CeIrAlH2 (space group P63/mmc, #194), F_H center, 1 out of 12 by hybrid DFT (HSE06) (remark: doubtful: the cells may be in different spin or electronic states, so their differences needn't come from the stated change) → density of states within about 0.4 eV of the Fermi level 0.320 states/eV per atom, spin polarisation near the Fermi level 4.07 %, net spin moment of the cell 6.949 μB, largest spin moment on one atom 0.970 μB
TiZnIn2 (space group P4/mmm) by DFT (PBEsol) → density of states within about 0.4 eV of the Fermi level 0.399 states/eV per atom, shear modulus (Hill average) 56.93 GPa, Young's modulus (Hill average) 142.6 GPa, elastic constant C11 173.4 GPa, elastic constant C12 56.20 GPa, elastic constant C13 59.76 GPa
SrZrCu10 (space group Pmmm, #47), H_i (q = 0) center, 24-atom supercell by HISS → density of states within about 0.4 eV of the Fermi level 0.334 states/eV per atom
Ag2Te2S (space group P-1, #2) by DFT (PBEsol) → density of states within about 0.4 eV of the Fermi level 0.387 states/eV per atom
TaIr3Al2 (space group P4/mmm, #123), Ga_Al center, 1 out of 8 by DFT (PBEsol) → density of states within about 0.4 eV of the Fermi level 0.300 states/eV per atom
fluorite-type NiSi2, Mg_Ni center, 1 out of 16 by r²SCAN+rVV10 (remark: doubtful) → density of states within about 0.4 eV of the Fermi level 0.292 states/eV per atom
Sr2Ag (space group C2/m, #12), Ba_Sr center (3-fold site), 1 out of 24 by HSE03 → density of states within about 0.4 eV of the Fermi level 0.744 states/eV per atom
Y4Ir2Pd (space group R-3m, #166), Lu_Y center (7-fold site), 1 out of 16 by vdW-DF-cx → density of states within about 0.4 eV of the Fermi level 0.521 states/eV per atom
AuNiSb (space group F-43m), neutral B interstitial, 24-atom cell by DFT (PBEsol) → density of states within about 0.4 eV of the Fermi level 0.473 states/eV per atom
Mg9AlPd4Cu2 (space group Cm, #8), middle dopant–dopant configuration by HISS → density of states within about 0.4 eV of the Fermi level 0.274 states/eV per atom
Ta7Mo5 (space group Cmmm, #65), Hf_Ta center (next to 8 Ta), 1 out of 14 by hybrid DFT (HSE06) → density of states within about 0.4 eV of the Fermi level 0.701 states/eV per atom
AgAu3Sn (space group C2/c) by SG4 → density of states within about 0.4 eV of the Fermi level 0.280 states/eV per atom
Ba3SnN (space group Pm-3m, #221), In_Sn center, 1 out of 8 by optB86b-vdW → density of states within about 0.4 eV of the Fermi level 1.154 states/eV per atom
Sc6GeSe2S3 (space group C2/m), Hf substituting for Sc (site 2 of 2), 1 in 18 by rev-vdW-DF2 → density of states within about 0.4 eV of the Fermi level 0.458 states/eV per atom
NiAl6 (space group R-3, #148) by DFT (PBEsol) → density of states within about 0.4 eV of the Fermi level 0.372 states/eV per atom
NbW3S7Se (space group P3m1), neutral W vacancy (site 1 of 3), 36-atom cell by rev-vdW-DF2 → density of states within about 0.4 eV of the Fermi level 0.376 states/eV per atom
HfVS4 (space group P-3m1, #164), Sb_Hf center, 1 out of 6 by DFT (r2SCAN) → density of states within about 0.4 eV of the Fermi level 0.424 states/eV per atom, spin polarisation near the Fermi level 77.39 %, net spin moment of the cell 6.12 μB, largest spin moment on one atom 1.310 μB
TiMoCoAl (space group F-43m, #216), W_Mo center, 1 out of 8 by DFT (r2SCAN) → density of states within about 0.4 eV of the Fermi level 0.584 states/eV per atom, spin polarisation near the Fermi level 9.35 %, net spin moment of the cell 31.05 μB, largest spin moment on one atom 1.848 μB
Ga2SnBi2 (space group I4/mmm, #139) by DFT (r2SCAN) → density of states within about 0.4 eV of the Fermi level 0.518 states/eV per atom
Cs2NaVCl6 (space group Fm-3m, #225), Te_Cl center, x_Te = 16.7% by DFT (PBEsol) → density of states within about 0.4 eV of the Fermi level 0.299 states/eV per atom, spin polarisation near the Fermi level 98.78 %, net spin moment of the cell 1 μB, largest spin moment on one atom 1.333 μB
MgNi2P2 (space group I4/mmm, #139), Pt_Ni center, 1 out of 10 by DFT-LDA → density of states within about 0.4 eV of the Fermi level 0.413 states/eV per atom
La2Pd3AgGe4 (space group P-4m2, #115) by r²SCAN+SOC → density of states within about 0.4 eV of the Fermi level 0.457 states/eV per atom
Pt2Zn3Sn2 (space group P63/mmc), neutral Zn interstitial, 42-atom cell by hybrid DFT (HSE06) → density of states within about 0.4 eV of the Fermi level 0.209 states/eV per atom
Pd5CdP (space group P4/mmm, #123), Se_P center, 1 out of 4 by DFT (r2SCAN) → density of states within about 0.4 eV of the Fermi level 0.327 states/eV per atom
Hf2Zr2NbN5 (space group C2, #5), Na_Zr center (site 1 of 2), 1 out of 6 by vdW-DF2 → density of states within about 0.4 eV of the Fermi level 0.289 states/eV per atom
Ca4Pt3 (space group R-3m, #166), Pt_i (q = 0) center, 28-atom supercell by DFT-LDA → density of states within about 0.4 eV of the Fermi level 0.320 states/eV per atom
Zr4FeCu3 (space group P4/mmm), neutral Cu vacancy (site 1 of 2), 32-atom cell by DFT (r2SCAN) → density of states within about 0.4 eV of the Fermi level 0.833 states/eV per atom, spin polarisation near the Fermi level -8.71 %, largest spin moment on one atom 1.900 μB
Y4GaN3 (space group P63/mmc, #194), V_Y (q = 0) center (6-fold site), 48-atom supercell by DFT-LDA (remark: doubtful) → density of states within about 0.4 eV of the Fermi level 0.319 states/eV per atom
SmMoO4 (space group I41/amd, #141) by DFT (r2SCAN) → density of states within about 0.4 eV of the Fermi level 0.729 states/eV per atom, spin polarisation near the Fermi level 90.98 %, largest spin moment on one atom 5.234 μB
SrRh2Sn2 (space group Cmme, #67), Bi_Sn center (5-fold site), 1 out of 12 by N12 → density of states within about 0.4 eV of the Fermi level 0.620 states/eV per atom
tI32-BaGe3, Sr_Ba center (12-fold site), 1 out of 8 by DFT (r2SCAN) → density of states within about 0.4 eV of the Fermi level 0.383 states/eV per atom
Zr3TiWSi3 (space group P-6c2, #188) by r²SCAN-L → density of states within about 0.4 eV of the Fermi level 0.601 states/eV per atom